Computed values

## Ag2Ni3F8 [C2/m, no. 12]
r²SCAN+U and HSE06 results
highest polar LO phonon frequency: 491 cm-1